DFT results

We ran SevenNet-l3i5 (machine-learned potential) on Na_Sn in pyrochlore La2Sn2O7 (1 of 8 replaced) and found that its energy of substitution is 6.11 eV.

When As_S (site 1 of 2) in trigonal Zr4S2Se5Te (space group P3m1, No. 156) (1 of 6 replaced) is calculated with rVV10, the energy of substitution is 2.52 eV.

We ran HSE on P_Sb in tetragonal ZnSiSb2 (space group I-42d, No. 122) (1 of 32 replaced) and found that its energy of substitution is -0.33 eV.

We ran GGA-PBEsol on B_N in orthorhombic Hf3AlN (space group Cmcm, No. 63) (1 of 6 replaced) and found that its energy of substitution is 2.92 eV.

We ran MS-PBEl on Cr substituting for Fe in FeCuGe4 (space group Fmmm) (1 in 4) (remark: doubtful: it includes the strain energy of another functional's geometry) and found that its energy of substitution is 0.80 eV.

When As_Zn in pyrite-type ZnO2 (1 of 16 replaced) is calculated with PBEsol+D3(BJ) (remark: doubtful: it includes the strain energy of another functional's geometry), the energy of substitution is 3.50 eV.

We ran GGA-PBEsol on Br substituting for S (8-fold site) in Rb6HgS4 (space group P63mc) (1 in 16) and found that its energy of substitution is -0.27 eV.

We ran PET-OMat-S (machine-learned potential) on Sn substituting for Al in SrGaAlS4 (space group P4/nbm) (1 in 4) and found that its energy of substitution is 2.90 eV.

When P substituting for S (site 4 of 5) in Hg2Zn6S5Se3 (space group P3m1) (1 in 15) is calculated with LDA (remark: doubtful: it includes the strain energy of another functional's geometry), the energy of substitution is 2.37 eV.

We ran LDA on Ag_Ni in monoclinic Ti3NiGe2Si2 (space group Pm, No. 6) (1 of 4 replaced) (remark: doubtful: it includes the strain energy of another functional's geometry) and found that its energy of substitution is 1.40 eV.

When Cd_Zn in orthorhombic ordered Mg0.75Zn0.25O (space group Imm2, No. 44) (1 of 4 replaced) is calculated with LDA (remark: doubtful: it includes the strain energy of another functional's geometry), the energy of substitution is 1.44 eV.

When Se_Ge in stannite Cu2HgGeS4 (space group I-42m, No. 121) (1 of 5 replaced) is calculated with optB88-vdW (remark: doubtful: it includes the strain energy of another functional's geometry), the energy of substitution is 2.27 eV.